Calculations on C15 ScCo$_2$ with MACE-MPA-0 (machine-learned potential) yield a lowest optical phonon at the zone centre (negative if imaginary) of 130.8 cm⁻¹.
With MACE-MPA-0 (machine-learned potential), we obtain for YbYO4 (space group Cm) a lowest optical phonon at the zone centre (negative if imaginary) of 93.69 cm⁻¹.
Calculations on ZrSi5N8 (space group I-4) with PET-OMAD-S (machine-learned potential) yield a lowest optical phonon at the zone centre (negative if imaginary) of 71.28 cm⁻¹.
Calculations on Ni5Au3 (space group Cmmm) with PBEsol yield a lowest optical phonon at the zone centre (negative if imaginary) of 71.77 cm⁻¹.
With PET-OMat-S (machine-learned potential), we obtain for Fe4IrCoSi2 (space group P-4m2) a lowest optical phonon at the zone centre (negative if imaginary) of 124.3 cm⁻¹.
Calculations on MnFeCd (space group Pnma) with r²SCAN yield a lowest optical phonon at the zone centre (negative if imaginary) of 58.86 cm⁻¹.
With PBEsol+D3(BJ), we obtain for CdMg4S2Se3 (space group I-4m2) a lowest optical phonon at the zone centre (negative if imaginary) of 39.56 cm⁻¹.
Calculations on HfTi3C2N2 (space group Pmmm) with MACE-MPA-0 (machine-learned potential) yield a lowest optical phonon at the zone centre (negative if imaginary) of 151.5 cm⁻¹.
Calculations on trigonal Ba$_3$La$_6$CoRu$_2$ (space group P$\bar{3}$1m) with PBEsol yield a lowest optical phonon at the zone centre (negative if imaginary) of 21.06 cm⁻¹.
With SevenNet-0 (machine-learned potential), we obtain for rhombohedral Ti$_2$RuCoSb$_2$ (space group R3m) a lowest optical phonon at the zone centre (negative if imaginary) of 66.06 cm⁻¹.
Calculations on tetragonal Ti$_2$FePt$_9$ (space group P4/mmm) with r²SCAN (remark: not the ground state) yield a lowest optical phonon at the zone centre (negative if imaginary) of 65.93 cm⁻¹.
Calculations on tetragonal In$_2$SnS (space group I$\bar{4}$2d) with MACE-MPA-0+D3(BJ) (machine-learned potential) yield a lowest optical phonon at the zone centre (negative if imaginary) of 40.03 cm⁻¹.
With PET-MAD-S 1.6 (machine-learned potential), we obtain for Cu2CdGeSe2Te2 (space group Fmm2) a lowest optical phonon at the zone centre (negative if imaginary) of 43.76 cm⁻¹.
With PET-OMat-S (machine-learned potential), we obtain for tetragonal Mn$_4$FePtNi$_4$ (space group P4/m) a lowest optical phonon at the zone centre (negative if imaginary) of 80.31 cm⁻¹.
With PBEsol, we obtain for SrNiIn (space group Pnma) a lowest optical phonon at the zone centre (negative if imaginary) of 67.48 cm⁻¹.
Calculations on orthorhombic Y$_3$Cu$_4$As$_4$ (space group Immm) with PET-OMat-S (machine-learned potential) yield a lowest optical phonon at the zone centre (negative if imaginary) of 31.72 cm⁻¹.
With PBEsol, we obtain for Ca2RhPt3 (space group R-3m) a lowest optical phonon at the zone centre (negative if imaginary) of 78.06 cm⁻¹.
With PET-OMat-S (machine-learned potential), we obtain for tetragonal Zn$_4$NiCuGa$_2$ (space group P4/mmm) a lowest optical phonon at the zone centre (negative if imaginary) of -67.13 cm⁻¹.
With PET-OMat-S (machine-learned potential), we obtain for cubic Zr$_4$Ni$_5$Ag$_3$Sn$_4$ (space group P$\bar{4}$3m) a lowest optical phonon at the zone centre (negative if imaginary) of 22.50 cm⁻¹.
Calculations on Cd4ZnO5 (space group R3m) with MACE-MPA-0 (machine-learned potential) yield a lowest optical phonon at the zone centre (negative if imaginary) of 29.45 cm⁻¹.
With SevenNet-0+D3(BJ) (machine-learned potential), we obtain for tetragonal Ga$_3$PAs$_2$ (space group I$\bar{4}$m2) a lowest optical phonon at the zone centre (negative if imaginary) of 76.31 cm⁻¹.
With MACE-MPA-0 (machine-learned potential), we obtain for RbCuCoTe2 (space group I-4m2) a lowest optical phonon at the zone centre (negative if imaginary) of 48.42 cm⁻¹.
With PET-OMAD-S (machine-learned potential), we obtain for Ca2ZnAsSb (space group Cmc21) a lowest optical phonon at the zone centre (negative if imaginary) of 60.18 cm⁻¹.
With PET-OMat-S (machine-learned potential), we obtain for cubic NiZnAs (space group F$\bar{4}$3m) a lowest optical phonon at the zone centre (negative if imaginary) of 156.0 cm⁻¹.